First-principles data

When an O atom (of a hydroxyl; neighbours Zn at 1.95 Å (which has 4 O), In at 2.17 Å (4 O); H at 0.984 Å; 0.98 Å from the defect) at interstitial H (charge -1; as a hydroxyl; nearest metals Ga at 2.5 Å, Zn at 2.5 Å, In at 2.6 Å, In at 2.6 Å and Zn at 3.3 Å) in amorphous InGaZnO4 (cooled at 3 K/ps) is calculated with HSE06 ΔSCF on r²SCAN geometries (remark: a learned potential made the glass; it may ionize in a larger cell; metals trap two of the electrons, and in HSE06 such forms are almost never as stable as charge +1; without the cell's charged background, about 0.2 eV higher per unit of positive charge), the core-level O 1s binding-energy shift (relative to its element's mean in the defect-free film) is -0.07 eV.

When an O atom (in ClMoO2; bonded to Mo; one of 2 alike) of the adsorbed product of the step N-H* + MoO2Cl2 → N-MoO2Cl* + HCl on (NH2 + H)/Si(100)-(2×1) (one pair per dimer, all NH2 on one side of the row) (surface coverage 0.85 nm⁻²) is calculated with PBEsol ΔSCF on r²SCAN+rVV10 geometries (remark: not checked against measurements; the product may have lower forms; less sure, as electrons probably drifted into a level that the hole pulls down), the core-level O 1s binding-energy shift (relative to O bonded to Mo in gaseous MoO2Cl2) is -3.37 eV.

When an O atom (in C3H9O3Si; bonded to C and Si; one of 2 alike) of the adsorbed product of the step O-H* + SiPh(OMe)3 → O-Si(OMe)3* + C6H6 on amorphous SiO2 with 4.1 OH groups/nm² (surface coverage 0.69 nm⁻²) is calculated with PBEsol ΔSCF on r²SCAN+rVV10 geometries (remark: not checked against measurements; one small patch, and a learned potential made the glass; the surface is metastable, as it has a lower form; the product may have lower forms), the core-level O 1s binding-energy shift (relative to O bonded to C and Si in gaseous SiPh(OMe)3) is 0.32 eV.

We ran HSE06 ΔSCF on r²SCAN+rVV10 geometries on an O atom (in CH3O3S; bonded to S) of reacted MeSO3H (split into CH3O3S (on Hf) and H (on O)) on amorphous HfO2 with 6.7 OH groups/nm² (surface coverage 0.84 nm⁻²) (remark: not checked against measurements; one small patch, and a learned potential made the glass; other products may be lower) and found that its core-level O 1s binding-energy shift (relative to O bonded to S in gaseous MeSO3H) is -2.18 eV.

When an O atom (bonded to 1 H at 0.98 Å, 1 Si at 1.68 Å and 1 Ga at 1.92 Å; bonded to the added H; 2.9 Å into the amorphous SiO2 from the interface at the N face (000-1) of GaN) at interstitial H (charge +1; 3.6 Å into the amorphous SiO2 from the interface at the N face (000-1) of GaN) in a stack of SiO2 on the polar faces of GaN is calculated with PBEsol ΔSCF on HSE06 geometries (remark: atoms' shifts narrowly missed their lab check; one small model of the interface), the core-level O 1s binding-energy shift (relative to the mean line inside the amorphous SiO2 without the defect) is 1.80 eV, the initial-state part of the O 1s shift (relative to the mean line inside the amorphous SiO2 without the defect) is 2.13 eV and the final-state (screening) part of the O 1s shift (relative to the mean line inside the amorphous SiO2 without the defect) is -0.33 eV.

We ran r²SCAN ΔSCF on r²SCAN+rVV10 geometries on an O atom (bonded to H, and to 2 Al and Ni of the surface) of intact adsorbed OH on pristine NiAl (110) facet (surface coverage 1.08 nm⁻²) (remark: not checked against measurements) and found that its core-level O 1s binding-energy shift (relative to O bonded to 2 H in gaseous H2O, after adding the adsorbate-free surface's work function) is -2.72 eV, its initial-state part of the O 1s shift (relative to O bonded to 2 H in gaseous H2O, after adding the adsorbate-free surface's work function) is 2.07 eV and its final-state (screening) part of the O 1s shift (relative to O bonded to 2 H in gaseous H2O, after adding the adsorbate-free surface's work function) is -4.79 eV.

We ran r²SCAN ΔSCF on an O atom (neighbours In at 2.01 Å (which has 5 O), In at 2.08 Å (5 O), In at 2.09 Å (6 O)) in In-Zn-O in the amorphous phase (In:Zn at. ratio 5:1) (defect-free, melt-quenched sample 1) (remark: not checked against measurements; a learned potential made the glass) and found that its core-level O 1s binding-energy shift (relative to its element's mean in the defect-free film) is 0.31 eV.